According to r2SCAN, a carbon–germanium defect pair (C_Si–Ge_Si) in beta-silicon nitride (charge state -1, C1 symmetry) (remark: the defect has a further local mode, which wasn't calculated) has a mean C–N distance (defect C to 3 N neighbours) of 1.445 Å and a net μ_spin of 1 Bohr magnetons.